First-principles data

| crystal | symmetry | system | theory | remark | result |
|---|---|---|---|---|---|
| TaNbAsP | Imm2 | -3.6% biaxial strain in (010), no Poisson relaxation | PBEsol | - | N(E) within ~0.2 eV of E_F 0.152 states/eV per atom; mean carrier speed at the Fermi energy 3.855 10⁵ m/s; strain energy 61.73 meV atom⁻¹; mean biaxial stress (tension positive) -18.01 GPa |
| MoReS₄ | - | sheet, biaxially strained in plane by +3% | r2SCAN+SOC | - | N(E) within ~0.2 eV of E_F 0.386 states/eV per atom |
| MnCoPt₃Ni₃ | P-4m2 | -1.5% equibiaxial strain in (001) | r2SCAN | - | N(E) within ~0.2 eV of E_F 1.169 states/eV per atom; DOS spin polarization near E_F 15.55 %; maximum local spin moment 3.580 μB |
| Sc2MgTl | Fm-3m | - | PBEsol | - | N(E) within ~0.2 eV of E_F 1.008 states/eV per atom; mean carrier speed at the Fermi energy 1.965 10⁵ m/s |
| BaAu₅ | P6/mmm | - | LDA | doubtful: the k-mesh, or the interpolation on it, may be too coarse | N(E) within ~0.2 eV of E_F 0.487 states/eV per atom |
| WZrSeTe₃ | P3m1 | -0.75% axial strain in the [1-100] direction | rev-vdW-DF2 | - | N(E) within ~0.2 eV of E_F 0.348 states/eV per atom |
| fluorite-type CoSi₂ | Fm-3m | under 6 GPa pressure | PBE | - | N(E) within ~0.2 eV of E_F 0.328 states/eV per atom; mean carrier speed at the Fermi energy 7.662 10⁵ m/s |
| IrCu | P4/mmm | - | r2SCAN | - | N(E) within ~0.2 eV of E_F 1.453 states/eV per atom; mean carrier speed at the Fermi energy 3.601 10⁵ m/s |